r²SCAN+rVV10 run on thallium erbium bromide (Tl3ErBr6) (space group C2, No. 5) finished: energy of the self-trapped hole level above the valence band maximum = 1.40 eV, hole self-trapping energy = 0.52 eV
HSE06 run on cesium protactinium oxide (CsPaO3) (space group Fd-3m, No. 227) finished: computed VBM–CBM gap = 4.2 eV
PBEsol run on zirconium technetium phosphide (ZrTcP) (space group P-62m, No. 189) finished: calculated density = 8.06 g/cc, total DOS at the Fermi energy = 0.62 per eV per atom
PBE run on HfN on 2.2 nm HfO2 and 0.5 nm SiO2, oxygen plane with 1 C and 2 N, second plane with 2 O finished: transistor threshold voltage VTH = -0.0566 V, log10(JG) = -2.91 A/cm², channel sheet density Ns = 13.5 10¹²/cm², WF_eff = 4.14 eV, work of separation (WoS) = 6.25 J m⁻²
r2SCAN run on ε-Fe2N-type W2C finished: net magnetization = 0.0 μB/atom
BEEF-vdW against the same mixture run on cesium palladium chloride (Cs2PdCl4) (space group I4/mmm, No. 139), compare: mixture (remark: relaxed again to a volume 12% larger than its try's) finished: BEEF-vdW energy relative to the mixture of competing phases = -70 meV per atom
PBEsol against the same mixture run on thorium ruthenium silicide (ThRu3Si2) (space group P6/mmm, No. 191), compare: mixture finished: E(compound) − E(competing-phase mixture) in PBEsol = 47 meV per atom
r2SCAN run on ThIr2Al3 (space group P6/mmm) finished: calculated density = 10.88 g/cc, energy above the lowest-energy combination of other phases = 96 meV per atom, E_coh per atom = 6.05 eV per atom, total DOS at the Fermi energy = 0.72 per eV per atom
PBEsol run on GaN: the GaN(10−10) surface with 2 Cl and 1 H added, structure d99123 finished: relative energy (starting structure = 0) = -0.27 eV
r²SCAN+rVV10 run on yttrium iron bromide (YFeBr) (space group P-3m1, No. 164) finished: computed VBM–CBM gap = 0.0 eV
rev-vdW-DF2 run on gamma-LiBO2 finished: calculated density = 2.86 g/cc, energy above the lowest-energy combination of other phases = -31 meV per atom [experiment: LiBO2 (P21/c): density 2.223 g/cm³ (298 K)]
r2SCAN run on NaTaN2 (space group R-3m), (0001) surface finished: E_surf = 1.2 J m⁻²